Calculated properties

compound	case	functional	remark	result
initially bare β-Si3N4(10-10) surface after substitution of 3 Br for each of 0.8 N atoms per nm²	1.32 nm^2 surface supercell	r2SCAN+rVV10	a rebuilt layer, which a real surface needn't reach; from a provisional projection	mean ICOHP of the intact back bonds to N before the modification (surface Si bonded to 1 Br of the added atoms) -8.78 eV; mean ICOHP of the intact back bonds to N after the modification (surface Si bonded to 1 Br of the added atoms) -7.94 eV
CoF2(110)	reaction Co* + 2 F* + Hhfac(g) → Co vacancy + CoF(hfac)(g) + HF(g) at a top Co atom (originally bonded to 5 F), 1.25 nm² cell	r2SCAN+rVV10	this method missed its lab check on which materials etch	overall reaction energy per atom removed 3.62 eV
Ge	substitutional P paired with substitutional P (PGe–PGe), net spin moment: 1 μB for charge +1, 0 μB for charge 0	HISS	the pair isn't bound at some charges; such values missed their lab check	vertical emission energy if radiative (electron capture at charge +1) 0.35 eV; vertical photoionization energy (electron release from charge 0) 0.77 eV; vertical emission energy if radiative (hole capture at charge 0) 0.29 eV; vertical photoionization energy (hole release from charge +1) 0.71 eV
the aqueous oxidation of the Si-Si bond of SiF3-SiH(SiH3)2 (a cluster model of silicon) by HO2⁻	3 further explicit waters, etchant at 1 mol/L, a second alternative to the lowest path found, multistep oxidation	PBE0-D3(BJ)/SMD//B3LYP-D4	this method missed its lab check; rough, as a constrained structure stands in for a saddle	Gibbs energy barrier at 25 °C (largest rise from the reactants or any minimum reached first) 59.6 kJ/mol
reaction in which ClO⁻ in water oxidizes the silicon–silicon bond of the Si model cluster SiH(SiH3)(OH)-SiH3	extra explicit H2O: 3, etchant: 1 mol/L, mechanism: one-step oxidation	ωB97M-V/SMD//B3LYP-D4	this method missed its lab check	Gibbs energy of the reactant complex relative to the separated reactants (25 °C) 14.6 kJ/mol; Gibbs energy of the transition state relative to the separated reactants (2 Si-O bonds form, Si-Si breaks and O-Cl breaks, 25 °C) 37.2 kJ/mol; Gibbs energy of the product complex relative to the separated reactants (25 °C) -490.2 kJ/mol
clean, 2×1-reconstructed (001) face of silicon	band of the symmetric Si-Cl stretch of Cl bonded to Si (mixed with the motion of the slab's own bonds; Ge-Si stretch of Si bonded to three Cl and Ge; the lower in wavenumber of 2 such; one mode per cell) at the reacting site after the step SiHCl3(g) → SiCl3* + H* (at the two atoms of one dimer (bare Si and bare Ge)), supercell cross-section 2.4 nm²	r2SCAN+rVV10	the product may have lower forms	mean length of the stretching bonds 2.047 Å; Cartesian force constant between the bond's two atoms (along the bond) 14.6 eV/Å²
•N≡Si2Ga dangling bond with an added H, near the interface of Si3N4 on polar-face Al0.25Ga0.75N	within amorphous Si3N4, 1.3 Å from interface 1 (Al0.25Ga0.75N (0001), metal face, against Si3N4)	HSE06	one site in one model; a lower structure may be missing; not checked against measurements	binding energy (positive if bound) relative to interstitial H 5.7 Å into the amorphous Si3N4 (Fermi level at mid-gap of Al0.25Ga0.75N) 1.36 eV
the reaction Ru(CO)4* → Ru(CO)3* + CO* on Ru/Si-terminated CsCl-type RuSi(110) precovered with 3.1 N(CH3)2 per nm²	0.97 nm² cell	RPBE//rev-vdW-DF2	the surface itself rearranges	activation barrier from the adsorbed reactant 0.87 eV; energy of the transition state relative to the gas-phase reactant -0.35 eV
amorphous 1:3:6 indium-gallium-zinc oxide	O atom (bonded to 2 In and 1 Zn; to 3 In and 1 Zn without the defect; 2.87 Å from the defect) at an O vacancy (charge +2; the missing O was bonded to 1 In and 3 Zn; nearest metals Zn at 2.0 Å, Zn at 2.0 Å, In at 2.4 Å, Zn at 2.5 Å and Zn at 2.9 Å)	r2SCAN	not checked against measurements; a learned potential made the glass; without the cell's charged background, about 0.2 eV higher per unit of positive charge; with the core hole its sign may differ	initial-state O 1s binding-energy shift (relative to its element's mean in the defect-free film) -0.06 eV; initial-state O 1s binding-energy shift (relative to the same atom without the defect) 0.10 eV
the gas-phase ligand exchange Ni(CH2CHCH2)2 + SiH3N(CH3)2 → Ni(CH2CHCH2)(N(CH3)2) + SiH3CH2CHCH2	-	r2SCAN-D4//ωB97X-D3(BJ) (ωB97X-V for some structures)	not checked against measurements	reaction enthalpy at 298 K 105.7 kJ/mol
reaction of Ga(CH3)F2 with HF to form GaF3 and CH4 in the gas phase	-	PBE0-D3(BJ)//ωB97X-D3(BJ)	-	reaction enthalpy at 298 K -49.9 kJ/mol
θ-Al2O3	F incorporated on the O sublattice paired with Hf incorporated on the Al sublattice (FO–HfAl), lowest-energy configuration for each charge state	DD-r2SCAN	not checked against measurements	lowest principal value of the elastic dipole (positive if it expands the crystal) (charge -2, Fermi level at the valence band top) 17.3 eV; middle principal value of the elastic dipole (positive if it expands the crystal) (charge -2, Fermi level at the valence band top) 25.4 eV; highest principal value of the elastic dipole (positive if it expands the crystal) (charge -2, Fermi level at the valence band top) 26.9 eV
nitrided SiO2 on the polar faces of 4H-SiC	C atom (bonded to 4 Si at 1.81 to 1.87 Å; 2.8 Å from the defect's centre; 1.5 Å into the 4H-SiC from the interface at the Si face (0001) of 4H-SiC) at interstitial H (charge -1; 0.7 Å into the amorphous SiO2 from the interface at the Si face (0001) of 4H-SiC) in a stack	HSE06	one small model of the interface	intrinsic-atomic-orbital (IAO) charge of C (ground state) -1.09 e
hydroxylated m-HfO2(-111) with 2.3 terminal and 2.3 bridging OH per nm²	reaction O-H* + SiH3Cl → O-SiH3* + HCl (first ligand exchange), slab area 1.31 nm² per cell	r2SCAN+rVV10	other bonds change too	highest occupied level of the slab (after the step, with any gaseous product gone, relative to vacuum) -6.84 eV; lowest unoccupied level of the slab (after the step, with any gaseous product gone, relative to vacuum) -2.14 eV; change in the cell's outward dipole (after the step, with any gaseous product gone, from the surface before the step) 0.10 e Å
fluorinated anatase TiO2(001) (4.7 nm⁻² terminal F) after O→F exchange of 0.8 O nm⁻², 2 F per O	1.28 nm^2 surface supercell	r2SCAN+rVV10	a rebuilt layer, which a real surface needn't reach; from a provisional projection	mean F-Ti ICOHP (added F bonded to 1 Ti) -6.46 eV; mean F-Ti bond order ICOBI (added F bonded to 1 Ti) 0.96
gaseous RuBr2(CO)	name: dibromo(carbonyl)ruthenium	binary-encounter-Bethe (BEB) theory on G0W0 levels//ωB97X-D3(BJ)	not checked against measurements	total electron-impact ionization cross section at 10 eV 0.105 Å²; total electron-impact ionization cross section at 12 eV 1.11 Å²; total electron-impact ionization cross section at 15 eV 3.73 Å²; total electron-impact ionization cross section at 20 eV 7.60 Å²; total electron-impact ionization cross section at 30 eV 12.7 Å²; total electron-impact ionization cross section at 50 eV 16.4 Å²